Computed values

compound; space group; case; functional; result
MgY3Pd4; P4/mmm; neutral Y-on-Mg antisite, 32-atom cell, from the pure elements; DFT-PBEsol; formation enthalpy -0.4 eV
Ti2F3Br3; Amm2; -; rev-vdW-DF2; computed band-gap energy 0.2 eV
TaNb6MoC4; P3m1; neutral niobium monovacancy (site 5 of 6), 48-atom simulation cell; DFT (r2SCAN); "average displacement of first-nearest-neighbor atoms away from the defect site 0.069 Å; maximum change in position of a host atom 0.090 Å"
ZrGa2Al; I-4m2; -; DFT-PBEsol; K0 111 GPa